First-principles data

crystal & system & theory & remark & result \\
\hline
β-Si3N4(0001) with 6.0 OH and 6.0 NH per nm² & reaction O-H* + Mo(C6H6)2 → O-Mo(C6H6)(C6H6·H)*, 1.50 nm² cell & r2SCAN+rVV10 & not checked against measurements; a structure isn't fully relaxed; the slab has a lower form & reaction energy from the separated reactants to the adsorbed products -0.29 eV \\
reaction Ni(Me-amd)* + O* → Ni(CH3NC(CH3)NCH2)* + OH* on Ni(111) & Me-amd: N,N'-dimethylacetamidinate & RPBE//rev-vdW-DF2 & this method puts whole depositions too far uphill & energy of reaction with all species adsorbed separately -0.06 eV \\
reaction Ta(N(CH3)2)4(NH)* → Ta(HN(CH3)2)(N(CH3)2)3N* on N-terminated ε-TaN(10-11) & - & rev-vdW-DF2 & this method puts whole depositions too far uphill & energy of reaction with all species adsorbed separately -0.30 eV \\
the reaction Cu(C2H4)* → Cu* + C2H4* on Cu(111) & - & r2SCAN+rVV10//rev-vdW-DF2 & this method puts whole depositions too far uphill & energy of reaction with all species adsorbed separately 0.59 eV \\
reaction N2H4* → 2 NH2* on Ru(0001) precovered with 1.9 (EtCp) per nm² & 1.59 nm² cell & RPBE//rev-vdW-DF2 & not checked against measurements & energy of reaction with all species adsorbed separately -1.94 eV \\
elementary step C₂H₅* → CH₃* + CH₂* on θ-CuAl₂(001) with Al termination & - & RPBE//rev-vdW-DF2 & not checked against measurements & energy of reaction with all species adsorbed separately -0.37 eV \\
SiH₃SiHSiH₃ dissociation into SiH₃SiH and SiH₃ on the Si-terminated (011) surface of PtSi (lattice axes b < a < c) & - & RPBE//rev-vdW-DF2 & not checked against measurements & energy of reaction with all species adsorbed separately -0.23 eV \\
a-HfO₂ slab with 6.7 surface OH per nm² & reaction OH* + benzotriazole → C6H4N3* + H2O, 1.19 nm² cell & HSE06-D3(BJ)//r2SCAN+rVV10 & not checked against measurements; one patch of a glass that a learned potential made & ΔEr for non-interacting reactants going to non-interacting products, with the surface annealed -0.28 eV \\